First-principles data

When Cu6SnTeSe4S4 in Imm2 is calculated with r²SCAN+rVV10, the V/N is 20 Å3/atom.
We ran DFT-LDA on GaAlSe3 in Cmc2_1 and found that its calculated electronic band gap is 1.6 eV.
We ran HSE06 hybrid DFT on WTi2VC4 in Pmm2 (remark: doubtful: it includes the strain energy of another functional's geometry) and found that its formation energy per atom is -0.1 eV/atom.
We ran WC on CrAl3Ga in R-3m (remark: doubtful: it includes the strain energy of another functional's geometry) and found that its energy of mixing ΔE_mix (reference states: CrGa4 and CrAl4, both in space group Im-3m) is -8.079 meV per atom.
We ran DFT-LDA on TaMoPtNi in Pmmm and found that its formation energy per atom is -0.3 eV/atom.
We ran PET-MAD-S 1.6 (machine-learned potential) on Ba2Zn2BiSbF2 in P4mm (remark: doubtful: the cell is unstable against strain in DFT) and found that its G_H is 21.83 GPa, its polycrystalline Young's modulus (Hill) is 55.11 GPa, its elastic stiffness constant C11 is 93.03 GPa, its elastic stiffness constant C12 is 14.26 GPa, its elastic stiffness constant C13 is 28.01 GPa and its elastic stiffness constant C33 is 40.66 GPa.
We ran r2SCAN meta-GGA on Ba4SSe3 in P4/mmm (remark: doubtful) and found that its average electron effective mass is 0.43 m_0.
When Sc2BaSnO6 in R3 is calculated with HSE06 hybrid DFT, the calculated electronic band gap is 4.7 eV.
We ran HSE06 hybrid DFT on Na2Al2SeS3 in P1 and found that its crystallographic density D_x is 2.390 g/cm³, its average nearest-neighbour interatomic distance is 2.411 Å, its unit-cell parameter a is 5.983 Å, its b is 6.244 Å, its length of lattice vector c is 6.396 Å and its average distance from Se to its 2 nearest neighbors is 2.398 Å.
We ran DFT-LDA on KAl2NbO6 in C2/m (remark: doubtful) and found that its orientationally averaged effective hole mass (harmonic average) is 1.614 m_0.
We ran HSE12 on WMn2Ga in Fm-3m and found that its calculated electronic band gap is 0.0 eV.
When Nb4Co4Ga2BiSb in I-4 is calculated with HSEsol, the lowest q = 0 optical phonon frequency ν_opt (minus sign if imaginary) is 97.51 1/cm.